Calculated properties

Compound; Space group; Case; Functional; Remark; Result
Co2NiW; I4/mmm; (100)-oriented surface, 5.4 Å film; DFT (PBEsol); -; γ_surf 3.5 J/m2
Na2TlBiI6; R3; neutral H interstitial, 30-atom cell, from the pure elements; PET-OMat-S (machine-learned potential); -; E_f 1.5 eV
LaPSeSr; R3m; -; HSE06 hybrid DFT; -; "calculated largest energy gap near the Fermi level 1.620 eV; calculated HOMO-LUMO energy gap ΔE_HL 1.620 eV"
NaYP2O7; P21; Li substituting for Na, 1 in 4; DFT (PBEsol); -; "calculated largest energy gap near the Fermi level 5.262 eV; calculated HOMO-LUMO energy gap ΔE_HL 5.262 eV"
O6ReU; P4/mmm; -; GAM; -; "density of states within about 0.4 eV of the Fermi energy 0.931 states/eV per atom; energy of mixing ΔE_mix (reference states: UO3 and ReO3, both in space group Pm-3m) 118.8 meV per atom"
AlInS2Se; Cmc2_1; nanosheet, 1 layer; rev-vdW-DF2; -; E_f -0.8 eV per atom
PdTe4Y5; I4/m; (100)-oriented surface, 9.5 Å film; TASK; -; calculated bandgap energy 0.0 eV
Co3Mo2Si4; Imm2; -; SevenNet-l3i5 (machine-learned potential); -; E_f -0.3 eV per atom
Co2Se3; R-3c; -; r2SCAN meta-GGA; -; E_f -0.3 eV per atom
Fe5Pt5Pd2; C2/m; (100) surface, 12.1 Å film; DFT (PBEsol); -; "mean nearest-neighbour (NN) spacing 2.558 Å; extent of the slab's atomic coordinates along the surface normal 10.65 Å; minimum interatomic distance 2.462 Å"
HfAg5; P4/mmm; -; DFT (PBEsol); -; K_0 119 GPa
β-Sr2SiO4; P21/c; Be substituting for Si, 1 in 4; HSEsol; -; "calculated largest energy gap near the Fermi level 3.429 eV; calculated HOMO-LUMO energy gap ΔE_HL 2.494 eV; total magnetic moment per cell 2 μ_B; maximum local spin moment 0.619 μ_B"
GaSrZn; P6_3/mmc; (11-20)-oriented surface, 9.1 Å film; HSE06 hybrid DFT; doubtful; density of states within about 0.2 eV of the Fermi energy 0.713 states/eV per atom
CoO2Pt; R-3m; As replacing Co (As_{Co}), 1 in 7; r2SCAN meta-GGA; -; "cell parameter a 2.849 Å; unit-cell edge length c 17.99 Å; average nearest-neighbor distance at the 6-coordinate dopant site 1.889 Å; relative change in mean atomic volume 2.591 %"
As4CdGeIn2; I-42m; (100)-oriented surface, 9.0 Å film; PBEsol+D3; -; electron affinity χ 4.3 eV
Co2CuF8Sr; Cmmm; -; DFT (PBEsol); -; mean atomic volume 13 A^3/atom
WAl5; P6322; Ru substituting for W, 1 in 6; DFT (PBEsol); -; density of states within about 0.4 eV of the Fermi energy 0.227 states/eV per atom
PPt2Se15Sn4Ta2; Cm; close pair; HISS; doubtful: it includes the strain energy of another functional's geometry; pair binding energy (negative = bound) -0.206 eV
GaO4Ta; Pnc2; (010)-oriented surface, 11.6 Å film; r2SCAN meta-GGA; -; electron affinity χ 4.4 eV
Ag4TiTe4; I-42m; -; optB88-vdW; -; m_h* (harmonic average over directions) 0.766 m_e
Sn2S3Te; P1; Se substituting for Te (site 1 of 2), 1 in 4; r2SCAN+D3(BJ); -; density of states within about 0.4 eV of the Fermi energy 0.108 states/eV per atom
Pd5V; Cmmm; (010)-oriented surface, 11.4 Å film; r2SCAN+rVV10; -; work function 4.8 eV
Ca3Pt7Cu2; C2/m; neutral Cu-on-Pt antisite (6-fold site), 36-atom cell; DFT (PBEsol); -; density of states within about 0.4 eV of the Fermi energy 0.535 states/eV per atom
Al5Co4Fe; P4/mmm; -; SevenNet-0 (machine-learned potential); without LO-TO splitting; highest phonon wavenumber at q = 0 (without LO–TO splitting) 352 1/cm